First-principles data

formula, space group, case, theory, volume per atom [Å³ per atom]
TlInMo2O8 (thallium indium molybdenum oxide), "P-3m1, No. 164", -, DFT-LDA, 17.2
TiIrCoAl, F-43m, at 12 GPa, WC, 12.6